First-principles data

At the AM05 level, Pd10CdNi (C2/m) shows a net magnetic moment of 0.3 μB/atom.
According to r2SCAN+rVV10, MnCo5Ga6 (Immm) has a net magnetic moment of 0.6 μB/atom.
According to HSE06 hybrid DFT, NpAu₂Si₂ (100) (I4/mmm) (4.2 Å film) has a net magnetic moment of 0.8 μB/atom.
At the LDA (VWN) level, CrPdAgAu (Pmmm) shows a net magnetic moment of 1.0 μB/atom.
At the r2SCAN meta-GGA level, PuIn (P4/mmm) shows a net magnetic moment of 2.9 μB/atom.
At the r2SCAN+D3(BJ) level, a 2D form of Hf₂VS₆ (R3̄) (2 layers) shows a net magnetic moment of 0.1 μB/atom.
According to GAM, PrPd₂Si₂ (I4/mmm) (remark: not the ground state) has a net magnetic moment of 0.5 μB/atom.
At the DFT-LDA level, CoCuAl (P21/m) shows a net magnetic moment of 0.4 μB/atom.